Formula & Symmetry & Functional & Surface energy [J/m²] \\
\hline
(321) MnFe8 surface & I4/mmm & r²SCAN & 2.57 \\